Compound  System  Functional  Remark  Result
a-SiO2 slab with 4.1 surface OH per nm²  reaction O-[C3H9Si]* + AlCl3 → O-AlCl2* + [C3H9Si]Cl at a full inhibitor layer of (dimethylamino)trimethylsilane (bound by SiMe3(NMe2) + H* → SiC3H9* + C2H7N; 2.8 per nm²), less one molecule per cell,, 1.45 nm² cell  r2SCAN+rVV10  one patch of a glass that a learned potential made; the slab has a lower form  qB(reacting O, TS) from Bader charge analysis -1.67 e; qB(reacting Si, TS) from Bader charge analysis 2.88 e; qB(reacting Al, TS) from Bader charge analysis 2.54 e; qB(reacting Cl, TS) from Bader charge analysis -0.78 e
a-HfO2 slab with 6.7 surface OH per nm²  reaction Ru(chd)(CO)3 → Ru(chd)(CO)2* + CO (Ru(chd)(CO)3 = tricarbonyl(1,3-cyclohexadiene)ruthenium), 1.19 nm² cell  r2SCAN+rVV10  one patch of a glass that a learned potential made  qB(reacting O, TS) from Bader charge analysis -1.33 e; qB(reacting Ru, TS) from Bader charge analysis 0.81 e; qB(reacting C, TS) from Bader charge analysis 1.00 e
a-Ta2O5 slab with 4.7 surface OH per nm²  reaction Ru(PhEt)(Et-chd) → RuC8H12* + C8H10* (Ru(PhEt)(Et-chd) = (1-ethyl-1,4-cyclohexadiene)(ethylbenzene)ruthenium), 1.27 nm² cell  r2SCAN+rVV10  crowded by its periodic images; one patch of a glass that a learned potential made; the saddle may be that of another motion; the slab has a lower form  qB(reacting O, TS) from Bader charge analysis -1.21 e; qB(reacting Ru, TS) from Bader charge analysis 0.46 e
a-Al2O3 slab with 7.2 surface OH per nm²  reaction O-H* + Mo(NtBu)2(NMe2)2 → O-Mo(NtBu)2(NMe2)* + HNMe2 (Mo(NtBu)2(NMe2)2 = bis(tert-butylimido)bis(dimethylamido)molybdenum) at a full inhibitor layer of ethanol (bound by EtOH + OH* → C2H5O* + H2O; 5.4 per nm²), 1.11 nm² cell  r2SCAN+rVV10  a surface atom is drawn up, over an unknown barrier; an unconfirmed saddle; one patch of a glass that a learned potential made; the slab has a lower form  qB(reacting O, TS) from Bader charge analysis -1.50 e; qB(reacting H, TS) from Bader charge analysis 0.58 e; qB(reacting Mo, TS) from Bader charge analysis 2.29 e; qB(reacting N, TS) from Bader charge analysis -1.20 e
clean TiN(100)  reaction [C4H9O3P]H* + Hf(NMe2)4 → [C4H9O3P]Hf(NMe2)3* + HNMe2 (Hf(NMe2)4 = tetrakis(dimethylamido)hafnium) at a full inhibitor layer of butylphosphonic acid (bound by BuPO3H2 → PC4H10O3* + ½ H2; 5.6 per nm²), less one molecule per cell,, 1.78 nm² cell  r2SCAN+rVV10  an unconfirmed saddle  qB(reacting O, TS) from Bader charge analysis -1.55 e; qB(reacting H, TS) from Bader charge analysis 0.41 e; qB(reacting Hf, TS) from Bader charge analysis 2.40 e; qB(reacting N, TS) from Bader charge analysis -1.17 e